Calculated properties

We ran DFT (r2SCAN) on CuSb (Cmcm, no. 63) and found that its mean Bader basin volume (Cu) is 15.0 Å³ and its mean Bader basin volume (Sb) is 27.0 Å³. When Ni₅Cu (Cmmm, no. 65) is calculated with DFT (r2SCAN), the mean Bader basin volume (Ni) is 10.7 Å³ and the mean Bader basin volume (Cu) is 10.5 Å³. We ran DFT (r2SCAN) on Cu₄As (I4/m, no. 87) and found that its mean Bader basin volume (Cu) is 11.5 Å³ and its mean Bader basin volume (As) is 16.6 Å³. We ran DFT (r2SCAN) on RuInSn₂ (Cmcm, no. 63) and found that its mean Bader basin volume (Ru) is 20.1 Å³, its mean Bader basin volume (In) is 20.5 Å³ and its mean Bader basin volume (Sn) is 21.7 Å³. When ScPd₂In₃ (Pmc2₁, no. 26) is calculated with DFT (r2SCAN), the mean Bader basin volume (Sc) is 12.1 Å³, the mean Bader basin volume (Pd) is 22.5 Å³ and the mean Bader basin volume (In) is 20.8 Å³. We ran DFT (r2SCAN) on NaLaPd2In4 (Amm2) and found that its mean Bader basin volume (Na) is 9.4 Å³, its mean Bader basin volume (La) is 23.6 Å³, its mean Bader basin volume (Pd) is 24.3 Å³ and its mean Bader basin volume (In) is 25.5 Å³. When C₁₀H₁₀Cl₄N₆Zn (Cmc2₁, no. 36) is calculated with r²SCAN+rVV10, the mean Bader basin volume (Zn) is 12.2 Å³, the mean Bader basin volume (C) is 9.8 Å³, the mean Bader basin volume (N) is 14.4 Å³, the mean Bader basin volume (H) is 4.8 Å³ and the mean Bader basin volume (Cl) is 32.8 Å³. We ran r²SCAN+rVV10 on MnCrSe₄ (P2/m, no. 10) and found that its mean Bader basin volume (Mn) is 10.2 Å³, its mean Bader basin volume (Cr) is 10.2 Å³ and its mean Bader basin volume (Se) is 25.7 Å³. We ran r²SCAN+rVV10 on CsAcZnSe₃ (Cmcm, no. 63) and found that its mean Bader basin volume (Cs) is 39.5 Å³, its mean Bader basin volume (Zn) is 15.5 Å³, its mean Bader basin volume (Ac) is 25.4 Å³ and its mean Bader basin volume (Se) is 40.9 Å³. We ran DFT (r2SCAN) on ScHfTi (P-6m2) and found that its mean Bader basin volume (Sc) is 13.8 Å³, its mean Bader basin volume (Hf) is 26.5 Å³ and its mean Bader basin volume (Ti) is 22.4 Å³. When ZnNiF₄ (Cmmm, no. 65) is calculated with r²SCAN+U, the mean Bader basin volume (Zn) is 8.5 Å³, the mean Bader basin volume (Ni) is 8.9 Å³ and the mean Bader basin volume (F) is 12.7 Å³. We ran DFT (r2SCAN) on Mg2Pt4Zn3 (C2/m) and found that its mean Bader basin volume (Mg) is 5.0 Å³, its mean Bader basin volume (Pt) is 21.6 Å³ and its mean Bader basin volume (Zn) is 12.1 Å³. When PdAuSn4 (P4/mmm) is calculated with DFT (r2SCAN), the mean Bader basin volume (Pd) is 21.4 Å³, the mean Bader basin volume (Au) is 25.4 Å³ and the mean Bader basin volume (Sn) is 24.4 Å³. We ran DFT (r2SCAN) on Sc₂ZrMoO₈ (Cmmm, no. 65) and found that its mean Bader basin volume (Sc) is 8.4 Å³, its mean Bader basin volume (Zr) is 10.3 Å³, its mean Bader basin volume (Mo) is 8.4 Å³ and its mean Bader basin volume (O) is 13.6 Å³. When AcTeBr (Pnma) is calculated with r²SCAN+rVV10, the mean Bader basin volume (Ac) is 25.4 Å³, the mean Bader basin volume (Te) is 42.9 Å³ and the mean Bader basin volume (Br) is 30.1 Å³. We ran r²SCAN+rVV10 on CsSeCN (Pnma) and found that its mean Bader basin volume (Cs) is 37.7 Å³, its mean Bader basin volume (C) is 11.3 Å³, its mean Bader basin volume (N) is 20.9 Å³ and its mean Bader basin volume (Se) is 38.1 Å³. When K2AcBiTe4 (P2/m) is calculated with r²SCAN+rVV10, the mean Bader basin volume (K) is 22.9 Å³, the mean Bader basin volume (Bi) is 27.4 Å³, the mean Bader basin volume (Ac) is 27.4 Å³ and the mean Bader basin volume (Te) is 52.2 Å³. We ran DFT (r2SCAN) on Sm₃InS₆ (Pnnm, no. 58) and found that its mean Bader basin volume (Sm) is 17.4 Å³, its mean Bader basin volume (In) is 14.9 Å³ and its mean Bader basin volume (S) is 26.1 Å³. When LiNb₈O₁₄ (Pbam, no. 55) is calculated with DFT (r2SCAN), the mean Bader basin volume (Li) is 5.0 Å³, the mean Bader basin volume (Nb) is 11.1 Å³ and the mean Bader basin volume (O) is 13.3 Å³. We ran DFT (r2SCAN) on Au₈In₂Ge (Immm, no. 71) and found that its mean Bader basin volume (Au) is 19.9 Å³, its mean Bader basin volume (In) is 17.4 Å³ and its mean Bader basin volume (Ge) is 15.5 Å³. We ran DFT (r2SCAN) on NbFeRh₁₄ (P4/mmm, no. 123) and found that its mean Bader basin volume (Nb) is 11.6 Å³, its mean Bader basin volume (Fe) is 10.1 Å³ and its mean Bader basin volume (Rh) is 14.3 Å³. We ran DFT (r2SCAN) on Mn₃Ga₂Al (Cmmm, no. 65) and found that its mean Bader basin volume (Mn) is 13.5 Å³, its mean Bader basin volume (Ga) is 16.4 Å³ and its mean Bader basin volume (Al) is 10.9 Å³. We ran DFT (r2SCAN) on LiLa₂RuO₆ (P2₁/c, no. 14) and found that its mean Bader basin volume (Li) is 2.9 Å³, its mean Bader basin volume (La) is 17.6 Å³, its mean Bader basin volume (Ru) is 9.5 Å³ and its mean Bader basin volume (O) is 12.5 Å³. We ran DFT (r2SCAN) on Rb₃TlF₆ (I4/mmm, no. 139) and found that its mean Bader basin volume (Rb) is 29.6 Å³, its mean Bader basin volume (Tl) is 15.2 Å³ and its mean Bader basin volume (F) is 18.6 Å³. When Ba2PdSn3 (Fmmm) is calculated with DFT (r2SCAN), the mean Bader basin volume (Ba) is 29.9 Å³, the mean Bader basin volume (Pd) is 30.5 Å³ and the mean Bader basin volume (Sn) is 36.3 Å³. We ran r²SCAN+U on Zr₉VO₂₀ (P1, no. 1) and found that its mean Bader basin volume (Zr) is 10.1 Å³, its mean Bader basin volume (V) is 7.3 Å³ and its mean Bader basin volume (O) is 12.5 Å³. When Na2Zn3SnAs4 (Cm) is calculated with DFT (r2SCAN), the mean Bader basin volume (Na) is 10.0 Å³, the mean Bader basin volume (Zn) is 16.2 Å³, the mean Bader basin volume (Sn) is 23.8 Å³ and the mean Bader basin volume (As) is 33.2 Å³. When LaBi₃V₄O₁₆ (C222, no. 21) is calculated with DFT (r2SCAN), the mean Bader basin volume (La) is 17.6 Å³, the mean Bader basin volume (Bi) is 16.3 Å³, the mean Bader basin volume (V) is 7.6 Å³ and the mean Bader basin volume (O) is 15.8 Å³. When In2Te3 (C2/m) is calculated with r²SCAN+rVV10, the mean Bader basin volume (In) is 23.5 Å³ and the mean Bader basin volume (Te) is 43.1 Å³. When Hf₂TaRu₅Si₂ (P4/mbm, no. 127) is calculated with DFT (r2SCAN), the mean Bader basin volume (Hf) is 13.0 Å³, the mean Bader basin volume (Ta) is 13.7 Å³, the mean Bader basin volume (Ru) is 18.6 Å³ and the mean Bader basin volume (Si) is 10.0 Å³. When LaMn2AsN2 (P21/m) is calculated with DFT (r2SCAN), the mean Bader basin volume (La) is 20.5 Å³, the mean Bader basin volume (Mn) is 10.2 Å³, the mean Bader basin volume (As) is 24.5 Å³ and the mean Bader basin volume (N) is 14.2 Å³. When CrGeMoO6 (P42nm) is calculated with r²SCAN+U, the mean Bader basin volume (Cr) is 7.6 Å³, the mean Bader basin volume (Ge) is 6.1 Å³, the mean Bader basin volume (Mo) is 9.3 Å³ and the mean Bader basin volume (O) is 11.4 Å³.